First-principles data

| crystal | space group | case | theory | room-temperature resistivity [uOhm cm] | experimental value |
|---|---|---|---|---|---|
| Nb₂Ti₂CN₂ | Imm2 | on the lattice of Nb2Mo2CN2 | r2SCAN | 46.9 | - |
| TaTi₅C₄Si₂ | P3m1 | - | PBEsol | 23.8 | - |
| Co₃NiSi₈ | Pm-3m | - | PBEsol | 8.4 | - |
| V₄C₃ | R-3m | - | r2SCAN | 33.5 | - |
| CaYS₂ | P4/mmm | - | PBEsol | 16.0 | - |
| TiZr₂Al | I4/mmm | - | r2SCAN | 45.8 | - |
| NiSi | Pmmn | on the lattice of NiAl | PBEsol | 13.4 | unstrained NiSi (Pnma): resistivity 10.5 μΩ cm (298 K) |
| PdSn₂ | Pnnm | - | PBEsol | 17.6 | - |
| RuAu₃ | Cmmm | on the lattice of RuRh3 | r2SCAN | 9.7 | - |
| CuInSn | P4₂/mmc | - | PBEsol | 7.5 | - |
| ZrRhPt | P6₃/mmc | on the lattice of TiRhPt | r2SCAN | 25.5 | - |
| AuZnGe | F-43m | - | r2SCAN | 14.1 | - |